SiO2 on the polar faces of 4H-SiC, C vacancy (charge -2; 6.4 Å into the 4H-SiC from the interface at the Si face (0001) of 4H-SiC; nearest its centre are Si at 1.2 Å, Si at 1.9 Å and Si at 1.9 Å) in a stack / PBEsol on HSE06 geometries (remark: atoms' shifts narrowly missed their lab check; one small model of the interface) / initial-state Si 2p binding-energy shift caused by the defect (one atom 1.2 Å from the defect's centre) -0.83 eV / initial-state Si 2p binding-energy shift caused by the defect (mean over 3 atoms 1.9 Å from the defect's centre) -1.24 eV / initial-state C 1s binding-energy shift caused by the defect (one atom 3.0 Å from the defect's centre, the 3rd highest in value of 3 sorts there) -1.04 eV / initial-state C 1s binding-energy shift caused by the defect (mean over 2 atoms 3.0 Å from the defect's centre, the 2nd highest in value of 3 sorts there) -0.94 eV / initial-state C 1s binding-energy shift caused by the defect (mean over 3 atoms 3.0 Å from the defect's centre, the highest in value of 3 sorts there) -0.47 eV / initial-state C 1s binding-energy shift caused by the defect (one atom 3.1 Å from the defect's centre) -0.86 eV